We ran ωB97M-V/C-PCM//B3LYP-D4 on Si–N bond cleavage in Si(CH$_3$)$_2$(NH$_2$)-NHSiH$_3$ (a cluster model of SiCN) by H$_3$PO$_4$ together with H$_3$O⁺ in aqueous solution (3 further explicit waters, etchant at 1 mol/L, its parts already together, associative path) (remark: this method missed its lab check; the vibrations don't confirm a saddle; ωB97M-V's Si-N barriers are far below those from measured etch rates) and found that its Gibbs energy barrier at 25 °C (largest rise from the reactants or any minimum reached first) is 24.7 kJ/mol and its log10 of the Eyring rate per bond in s⁻¹ (25 °C, 1 mol/L of preassociated etchant) is 8.5.

We ran ωB97M-V/SMD//B3LYP-D4 on the aqueous oxidation of the Si-Si bond of Si(SiH3)F2-SiH3 (a cluster model of silicon) by HO2⁻ (1 further explicit water, etchant at 1 mol/L, an alternative to the lowest path found, multistep oxidation) (remark: this method missed its lab check; rough, as a constrained structure stands in for a saddle; with so few waters the barrier may be far off) and found that its Gibbs energy barrier at 25 °C (largest rise from the reactants or any minimum reached first) is 27.3 kJ/mol.

We ran ωB97M-V/C-PCM//B3LYP-D4 on H$_3$O⁺-mediated Si–O bond hydrolysis in SiH(GeH$_3$)$_2$–OH (SiGe cluster model) in aqueous solution (3 further explicit waters, etchant at 1 mol/L, associative path) (remark: this method missed its lab check; probably too high, as the hydronium must stay beside the bond) and found that its Gibbs energy barrier at 25 °C (largest rise from the reactants or any minimum reached first) is 52.6 kJ/mol and its log10 of the Eyring rate per bond in s⁻¹ (25 °C, 1 mol/L of etchant) is 3.6.

We ran ωB97M-V/SMD//B3LYP-D4 on the H$_3$O⁺-promoted hydrolysis of the Si–N bond of the Si3N4 model cluster SiF$_3$-NHSi(NH$_2$)$_3$ in water (3 further explicit waters, etchant at 1 mol/L, associative path) (remark: this method missed its lab check; ωB97M-V's Si-N barriers are far below those from measured etch rates) and found that its Gibbs energy barrier at 25 °C (largest rise from the reactants or any minimum reached first) is 33.6 kJ/mol and its log10 of the Eyring rate per bond in s⁻¹ (25 °C, 1 mol/L of etchant) is 6.9.

We ran LC-ωPBE-D3(BJ)/SMD//B3LYP-D4 on the aqueous cleavage of the Si-O bond of Si-OH at a bridgehead of the cage Si(OSiH2O)3SiH (a cluster model of SiO2) by water (3 further explicit waters, in pure water, an alternative to the lowest path found, associative path) (remark: this method missed its lab check) and found that its Gibbs energy barrier at 25 °C (largest rise from the reactants or any minimum reached first) is 83.7 kJ/mol.

We ran PBE0-D3(BJ)/SMD//B3LYP-D4 on the cleavage of the Si–N bond in the cluster model Si(OSiH$_3$)$_2$(NH$_2$)–NHSiH$_3$ of silicon oxynitride by HF with H$_3$PO$_4$ in water (3 further explicit waters, etchant at 1 mol/L, its parts already together, an alternative to the lowest path found, associative path) (remark: this method missed its lab check; a structure keeps a stray imaginary mode; ωB97M-V's Si-N barriers are far below those from measured etch rates) and found that its Gibbs energy barrier at 25 °C (largest rise from the reactants or any minimum reached first) is 71.1 kJ/mol.

We ran PBE0-D3(BJ)/SMD//B3LYP-D4 on the Ge–O bond-breaking reaction in acid hydrolysis of SiGe oxide with H$_3$O⁺(aq), modeled by the Ge(OH)$_3$-OSiH$_3$ cluster (4 further explicit waters, etchant at 1 mol/L, associative path) (remark: this method missed its lab check; probably too high, as the hydronium must stay beside the bond) and found that its Gibbs energy barrier at 25 °C (largest rise from the reactants or any minimum reached first) is 52.0 kJ/mol and its log10 of the Eyring rate per bond in s⁻¹ (25 °C, 1 mol/L of etchant) is 3.7.

We ran PBE0-D3(BJ)/SMD//B3LYP-D4 on Ge–H oxidation in GeH(SiH$_3$)$_2$–H (SiGe cluster model) by H$_2$SO$_5$(aq) (3 further explicit waters, etchant at 1 mol/L, its parts already together, one-step oxidation) (remark: this method missed its lab check; B3LYP-D4 and ωB97M-V disagree, so the saddle may be misplaced; ωB97M-V's barriers for Ge and SiGe are far above those from measured etch rates) and found that its Gibbs energy barrier at 25 °C (largest rise from the reactants or any minimum reached first) is 100.1 kJ/mol and its log10 of the Eyring rate per bond in s⁻¹ (25 °C, 1 mol/L of preassociated etchant) is -4.7.

When the aqueous cleavage of the Ta-O bond of TaO(OH)2-OTaO(OH)2 (a cluster model of Ta2O5) by water (6 further explicit waters, in pure water, hydrolysis) is calculated with PBE0-D3(BJ)/SMD//B3LYP-D4 (remark: this method missed its lab check; the metal has fewer neighbors than in many solids, so may react far more easily than its film; the metal may hold too few waters; ωB97M-V's barriers on metals are below measured ones; forms with a further bridge, which can be much lower, were left out), the Gibbs energy barrier at 25 °C (largest rise from the reactants or any minimum reached first) is 62.6 kJ/mol and the log10 of the Eyring rate per bond in s⁻¹ (25 °C, in pure water) is 1.8.

When the aqueous oxidation of the Ge-Ge bond of Ge(GeH3)2(OH)-GeH3 (a cluster model of germanium) by H2SO5 (3 further explicit waters, etchant at 1 mol/L, its parts already together, one-step oxidation) is calculated with r2SCAN-D4/SMD//B3LYP-D4 (remark: this method missed its lab check; B3LYP-D4 and ωB97M-V disagree, so the saddle may be misplaced; ωB97M-V's barriers for Ge and SiGe are far above those from measured etch rates), the Gibbs energy barrier at 25 °C (largest rise from the reactants or any minimum reached first) is 53.7 kJ/mol and the log10 of the Eyring rate per bond in s⁻¹ (25 °C, 1 mol/L of preassociated etchant) is 3.4.

We ran LC-ωPBE-D3(BJ)/SMD//B3LYP-D4 on Si-C bond breaking by acid hydrolysis (H$_3$O⁺, aqueous) in the Si(OH)$_3$-CH$_3$ cluster model of a low-dielectric-constant organosilicate (6 further explicit waters, etchant at 1 mol/L, dissociative path) (remark: this method missed its lab check; probably too high, as the hydronium must stay beside the bond) and found that its Gibbs energy barrier at 25 °C (largest rise from the reactants or any minimum reached first) is 175.7 kJ/mol and its log10 of the Eyring rate per bond in s⁻¹ (25 °C, 1 mol/L of etchant) is -18.0.

We ran PBE0-D3(BJ)/SMD//B3LYP-D4 on the aqueous cleavage of the Si-Si bond of SiH(OSiH3)2-SiH3 (a cluster model of silicon's native oxide) by F⁻ with NH4⁺ (3 further explicit waters, etchant at 1 mol/L, its parts already together, associative path) (remark: this method missed its lab check; B3LYP-D4 and ωB97M-V disagree, so the saddle may be misplaced) and found that its Gibbs energy barrier at 25 °C (largest rise from the reactants or any minimum reached first) is 62.1 kJ/mol and its log10 of the Eyring rate per bond in s⁻¹ (25 °C, 1 mol/L of preassociated etchant) is 1.9.

We ran ωB97M-V/SMD//B3LYP-D4 on the aqueous cleavage of the Ge-Si bond of Ge(OH)2-Si on an edge of a ten-atom cage cut from silicon and capped with H, as on a (100) face, with Si elsewhere (a cluster model of SiGe) by water (3 further explicit waters, in pure water, direct path with no adduct) (remark: this method missed its lab check; rough, as its top isn't a saddle; ωB97M-V's barriers for Ge and SiGe are far above those from measured etch rates) and found that its Gibbs energy barrier at 25 °C (largest rise from the reactants or any minimum reached first) is 130.7 kJ/mol and its log10 of the Eyring rate per bond in s⁻¹ (25 °C, in pure water) is -10.1.

We ran ωB97M-V/SMD//B3LYP-D4 on hydrolytic Si–N scission mediated by aqueous H₃PO₄ in a SiF₃-NHSi(OH)₃ cluster representing silicon nitride (1 M etchant, 3 more waters treated explicitly, associative channel, distinct from the lowest-lying path found) (remark: this method missed its lab check; ωB97M-V's Si-N barriers are far below those from measured etch rates) and found that its Gibbs energy barrier at 25 °C (largest rise from the reactants or any minimum reached first) is 63.6 kJ/mol.

We ran PBE0-D3(BJ)/SMD//B3LYP-D4 on Si-Si bond cleavage in Si(SiH$_3$)(OH)$_2$-SiH$_3$ (a cluster model of silicon) by HF in aqueous solution (6 further explicit waters, etchant at 1 mol/L, associative path) (remark: this method missed its lab check; rough, as its top isn't a saddle) and found that its Gibbs energy barrier at 25 °C (largest rise from the reactants or any minimum reached first) is 69.2 kJ/mol and its log10 of the Eyring rate per bond in s⁻¹ (25 °C, 1 mol/L of etchant) is 0.7.

When the aqueous cleavage of the Ge-Si bond of Ge(SiH3)(OH)2-SiH3 (a cluster model of SiGe) by OH⁻ (1 further explicit water, etchant at 1 mol/L, associative path) is calculated with LC-ωPBE-D3(BJ)/SMD//B3LYP-D4 (remark: this method missed its lab check; with so few waters the barrier may be far off; ωB97M-V's barriers for Ge and SiGe are far above those from measured etch rates), the Gibbs energy barrier at 25 °C (largest rise from the reactants or any minimum reached first) is 72.4 kJ/mol and the log10 of the Eyring rate per bond in s⁻¹ (25 °C, 1 mol/L of etchant) is 0.1.

We ran ωB97M-V/SMD//B3LYP-D4 on the aqueous oxidation of the Si-Si bond of Si(OH)3-SiH2F (a cluster model of silicon) by HO2⁻ (3 further explicit waters, etchant at 1 mol/L, multistep oxidation) (remark: this method missed its lab check) and found that its Gibbs energy barrier at 25 °C (largest rise from the reactants or any minimum reached first) is 33.5 kJ/mol and its log10 of the Eyring rate per bond in s⁻¹ (25 °C, 1 mol/L of etchant) is 6.9.

We ran LC-ωPBE-D3(BJ)/SMD//B3LYP-D4 on aqueous-phase scission of the zirconium–oxygen bond in Zr(OH)$_3$-OZr(OH)$_3$ (a molecular model for ZrO$_2$) by the HF$_2$⁻ ion (6 further explicit waters, etchant at 1 mol/L, a path on which the metal first binds the new group) (remark: this method missed its lab check; the metal has fewer neighbors than in many solids, so may react far more easily than its film; the metal may hold too few waters; ωB97M-V's barriers on metals are below measured ones; forms with a further bridge, which can be much lower, were left out) and found that its Gibbs energy barrier at 25 °C (largest rise from the reactants or any minimum reached first) is 59.6 kJ/mol and its log10 of the Eyring rate per bond in s⁻¹ (25 °C, 1 mol/L of etchant) is 2.3.

When the aqueous cleavage of the Ge-Ge bond of GeH-Ge at a corner of a ten-atom cage cut from germanium and capped with H, as on a (111) face (a cluster model of germanium) by HF (3 further explicit waters, etchant at 1 mol/L, dissociative path) is calculated with ωB97M-V/C-PCM//B3LYP-D4 (remark: this method missed its lab check; ωB97M-V's barriers for Ge and SiGe are far above those from measured etch rates), the Gibbs energy barrier at 25 °C (largest rise from the reactants or any minimum reached first) is 226.4 kJ/mol and the log10 of the Eyring rate per bond in s⁻¹ (25 °C, 1 mol/L of etchant) is -26.9.

We ran ωB97M-V/C-PCM//B3LYP-D4 on the solution-phase oxidation by HO$_2$⁻ of the Ge–Si linkage in Ge(SiH$_3$)(OH)$_2$–SiH$_3$ (a cluster mimicking SiGe, with water as solvent) (1 further explicit water, etchant at 1 mol/L, a second alternative to the lowest path found, multistep oxidation) (remark: this method missed its lab check; rough, as a constrained structure stands in for a saddle; with so few waters the barrier may be far off; ωB97M-V's barriers for Ge and SiGe are far above those from measured etch rates) and found that its Gibbs energy barrier at 25 °C (largest rise from the reactants or any minimum reached first) is 44.2 kJ/mol.

When the Si–N bond-breaking reaction of Si(NH$_2$)$_2$(OH)-N(SiH$_3$)$_2$ (a cluster representing silicon nitride) with HF and HCl in water (3 further explicit waters, etchant at 1 mol/L, its parts already together, an alternative to the lowest path found, associative path) is calculated with PBE0-D3(BJ)/SMD//B3LYP-D4 (remark: this method missed its lab check; ωB97M-V's Si-N barriers are far below those from measured etch rates), the Gibbs energy barrier at 25 °C (largest rise from the reactants or any minimum reached first) is 53.5 kJ/mol.

When Si-Si scission by NH$_2$O⁻(aq) (Si model cluster: Si(SiH$_3$)$_3$-SiH$_3$) (3 further explicit waters, etchant at 1 mol/L, associative path) is calculated with PBE0-D3(BJ)/SMD//B3LYP-D4 (remark: this method missed its lab check), the Gibbs energy barrier at 25 °C (largest rise from the reactants or any minimum reached first) is 99.2 kJ/mol and the log10 of the Eyring rate per bond in s⁻¹ (25 °C, 1 mol/L of etchant) is -4.6.

We ran ωB97M-V/SMD//B3LYP-D4 on the aqueous cleavage of the Si-N bond of SiCl(OH)2-NHSiH3 (a cluster model of nitride with leftover Cl) by HF with H3PO4 (3 further explicit waters, etchant at 1 mol/L, its parts already together, an alternative to the lowest path found, associative path) (remark: this method missed its lab check; ωB97M-V's Si-N barriers are far below those from measured etch rates) and found that its Gibbs energy barrier at 25 °C (largest rise from the reactants or any minimum reached first) is 51.3 kJ/mol.

When the cleavage of the Si–O bond in the cluster model Si(NH$_2$)$_2$(OH)–OSiH$_3$ of silicon oxynitride by HF with HCl in water (3 further explicit waters, etchant at 1 mol/L, its parts already together, an alternative to the lowest path found, associative path) is calculated with r2SCAN-D4/SMD//B3LYP-D4 (remark: this method missed its lab check), the Gibbs energy barrier at 25 °C (largest rise from the reactants or any minimum reached first) is 40.2 kJ/mol.